DFT results

We ran hybrid DFT (HSE06) on a vacancy of O next to interstitial H in α-quartz SiO2 (space group P3221) (charge 0, spin 1/2, about C1 symmetry, nucleus: O with 2 Si at 1.62 to 1.64 Å, 1.64 Å from the atom with the most spin) (remark: this charge is never the stable one) and found that its isotropic part of the ¹⁷O hyperfine tensor is -50.0 MHz, its ¹⁷O anisotropic HFCC A_aniso (A∥ = A_iso + 2A_aniso) is -12.0 MHz, its nuclear quadrupole coupling constant of ¹⁷O is -4.73 MHz, its electric field gradient asymmetry parameter is 0.47, its spin-up minus spin-down electron count in the atom's Voronoi cell is 0.071 electrons and its s-orbital spin population in the atom's PAW sphere is 0.006 electrons.
When a carbon–carbon defect pair (C_O–C_O) in m-HfO2 (charge -1, spin 1/2, on the O site with 4 Hf at a mean 2.20 Å and the O site with 3 Hf at a mean 2.08 Å, about C1 symmetry, nucleus: O with 3 Hf at 2.02 to 2.14 Å, 2.97 Å from the atom with the most spin) is calculated with DD-PBE0 on HSE06 geometries, the isotropic part of the ¹⁷O hyperfine tensor is -4.95 MHz, the ¹⁷O anisotropic HFCC A_aniso (A∥ = A_iso + 2A_aniso) is -3.34 MHz, the nuclear quadrupole coupling constant of ¹⁷O is 0.63 MHz and the spin-up minus spin-down electron count in the atom's Voronoi cell is 0.027 electrons.
When an aluminum vacancy defect (Vac_Al) in α-Al2O3 (space group R-3c) (charge +2, spin 3/2, about C1 symmetry, nucleus: O with 4 Al at 1.88 to 2.04 Å, 5.12 Å from the atom with the most spin) is calculated with DD-PBE0 on HSE06 geometries (remark: a lower, rearranged state exists; the state is in doubt), the isotropic part of the ¹⁷O hyperfine tensor is -10.2 MHz, the ¹⁷O anisotropic HFCC A_aniso (A∥ = A_iso + 2A_aniso) is -9.36 MHz and the spin-up minus spin-down electron count in the atom's Voronoi cell is 0.158 electrons.
We ran r²SCAN on HSE06 geometries on a vacancy of O next to a vacancy of O in monoclinic ZrO2 (space group P21/c) (charge -1, spin 1/2, on the O site with 4 Zr at a mean 2.21 Å and the O site with 4 Zr at a mean 2.21 Å, about Ci symmetry, nucleus: O with 3 Zr at 2.06 to 2.12 Å, 2.06 Å from the atom with the most spin, mean of 2 alike) (remark: in a test radical the isotropic part was over 25% off the all-electron value) and found that its isotropic part of the ¹⁷O hyperfine tensor is 1.00 MHz and its ¹⁷O anisotropic HFCC A_aniso (A∥ = A_iso + 2A_aniso) is -1.60 MHz.